With PBEsol+DMFT, we obtain for Co6Rh in C2/m a largest lasting moment of a d shell in the paramagnet of 0.875 μB, a largest instantaneous moment of a d shell of 1.659 μB and a mass enhancement of the quasiparticles of 2.356. Calculations on Mn2Ni4SiGe in P4/mmm with MS0 (remark: doubtful: it includes the strain energy of another functional's geometry) yield a formation energy of -0.36 eV/atom. With PBEsol+SOC, we obtain for Sr2CoGe in R3m ([0001] axis strained uniaxially by +2%) (remark: doubtful) a mean Fermi velocity of 2.563 10⁵ m/s. Calculations on C11H24Cl6In2Te2 in P-1 with rVV10 yield a lowest optical phonon at the zone centre (negative if imaginary) of 22.07 cm⁻¹. With DFT (PBEsol), we obtain for Cr2Ti3O8 in C2/m a net magnetic moment of 0.44 μB/atom. With PET-MAD-S 1.6 (machine-learned potential), we obtain for CsRbBr2F4 in R-3m a shear modulus (Hill average) of 7.25 GPa, a Young's modulus (Hill average) of 19.29 GPa, an elastic constant C11 of 21.67 GPa, an elastic constant C12 of 13.55 GPa, an elastic constant C13 of 14.26 GPa and an elastic constant C33 of 58.41 GPa. With r²SCAN+D3(BJ)-ATM, we obtain for Zr2TiS2Se4 in P3m1 a volume of 23.6 Å³/atom. Calculations on K2LaYO4 in P2/m with SCAN0 yield a calculated band gap of 6.10 eV. With mBEEF, we obtain for In8Al in I4/mmm (remark: doubtful) a density of states within about 0.2 eV of the Fermi level of 0.475 states/eV per atom. Calculations on Ti2GaN in R-3m with DFT (r2SCAN) yield a formation energy of -1.28 eV/atom. With SevenNet-0 (machine-learned potential), we obtain for FeCoPd4Ni5 in Cm (biaxially strained by -1.5% in the (001) plane) an energy relative to the unstrained cell of 3.261 meV/atom and a mean in-plane stress, positive in tension of -2.820 GPa. Calculations on C6H6BFO2 in P21/c (+2% biaxial strain in the (010) plane) with r²SCAN+D3(BJ) (remark: doubtful: two programs disagree under rVV10) yield a hole mass (harmonic mean over directions) of 3.769 m_e. Calculations on WSe2 in P-6m2 (+5.4% shear strain between [11-20] and [1-100]) with rev-vdW-DF2 (remark: doubtful) yield a mean electron effective mass of 0.52 m_e. Calculations on Cs2NpBr6 in Fm-3m with LDA+U yield a volume of 33.9 Å³/atom. Calculations on Ti3ZrBi2P2 in P-6m2 (external pressure of 10 GPa) with DFT (PBEsol) yield a density of states within about 0.4 eV of the Fermi level of 0.463 states/eV per atom. Calculations on Zn2HfSiO6 in R3 with DFT (PBEsol) yield a formation energy of -2.41 eV/atom.